BiInNa2I6 [R3, no. 146] | DFT-r2SCAN | lattice parameter a: 8.072 Å | lattice constant c: 22.36 Å
Ti2Bi [I4/mmm], Pb substituting for Bi, 1 in 10 | DFT-r2SCAN | lattice parameter a: 4.137 Å | lattice constant c: 14.31 Å | mean dopant–neighbour distance over the 9 closest atoms: 2.923 Å | relative change in volume per atom: -0.265 %
TeS [P1, no. 1], S-site P (site 3 of 3), 1 in 12 | DFT-PBEsol | lattice parameter a: 4.044 Å | cell parameter along the b axis: 4.150 Å | lattice constant c: 10.43 Å | mean distance between the dopant and the closest atom: 2.135 Å | relative change in volume per atom: -2.178 %
NiAs-type scandium monotelluride [P6_3/mmc, no. 194] | DFT-r2SCAN | lattice parameter a: 4.160 Å | lattice constant c: 6.864 Å [experiment: a = 4.12, c = 6.748 Å (NiAs type, 298 K)]
Al8Mn5 [R3m, no. 160], Mn-site vanadium (next to 8 Al and 4 Mn), 1 in 10 | DFT-PBEsol | lattice parameter a: 12.54 Å | lattice constant c: 7.664 Å | mean dopant–neighbour distance over the 12 closest atoms: 2.658 Å | relative change in volume per atom: 1.489 %
Sc2Se [I4/mmm, no. 139] | DFT-r2SCAN | lattice parameter a: 3.889 Å | lattice constant c: 15.38 Å | density: 4.821 g/cm³ | nearest-neighbor distance averaged over all atoms: 2.773 Å | average nearest-neighbor distance around Se (CN = 9): 2.844 Å
Sn2MnBa3O9 [P-3m1, no. 164] | DFT-r2SCAN | lattice parameter a: 5.732 Å | lattice constant c: 7.020 Å
CdAl4Sb4S [R3m] | DFT-HSE06 | lattice parameter a: 7.512 Å | cell parameter along the b axis: 4.337 Å | lattice constant c: 17.75 Å | density: 4.290 g/cm³ | nearest-neighbor distance averaged over all atoms: 2.583 Å | β (conventional cell): 98.11 deg
A15 trivanadium silicide [Pm-3n, no. 223], vanadium-site Ni, 1 in 24 | DFT-r2SCAN | lattice parameter a: 4.663 Å | mean dopant–neighbour distance over the 14 closest atoms: 2.718 Å | relative change in volume per atom: -0.939 %
Zn3HgS3Se [R3m, no. 160] | DFT-HSE06 | lattice parameter a: 3.965 Å | lattice constant c: 39.06 Å | density: 5.356 g/cm³ | nearest-neighbor distance averaged over all atoms: 2.376 Å | min. internuclear distance: 2.335 Å
CoSi4 [P3_121, no. 152], Co-site Fe, 1 in 6 | DFT-r2SCAN | lattice parameter a: 5.711 Å | lattice constant c: 7.264 Å | mean dopant–neighbour distance over the 8 closest atoms: 2.310 Å | relative change in volume per atom: 0.154 %
Nb2CN [P3m1, no. 156] | DFT-r2SCAN | lattice parameter a: 3.125 Å | lattice constant c: 10.60 Å
spinel HgRb2C4N4, C-site P, 1 in 16 | DFT-HSE06 | lattice parameter a: 9.452 Å | lattice constant c: 13.34 Å | mean distance between the dopant and the closest atom: 1.520 Å | relative change in volume per atom: 0.972 %
Na2SrSnCl6 [R3], Ca substituting for Na (site 1 of 2), 1 in 8 | DFT-r2SCAN | lattice parameter a: 7.282 Å | lattice constant c: 18.41 Å | mean dopant–neighbour distance over the 6 closest atoms: 2.738 Å | relative change in volume per atom: -0.172 %
silver aluminate (AgAlO2) [P6_3/mmc, no. 194], Al-site Ga, 1 in 8 | DFT-r2SCAN | lattice parameter a: 2.894 Å | lattice constant c: 12.27 Å | mean dopant–neighbour distance over the 6 closest atoms: 1.977 Å | relative change in volume per atom: 1.190 %
Al4CN2O [I-42m], Si substituting for C, 1 in 5 | DFT-r2SCAN | lattice parameter a: 4.444 Å | lattice constant c: 9.083 Å | mean dopant–neighbour distance over the 4 closest atoms: 2.230 Å | relative change in volume per atom: 3.828 %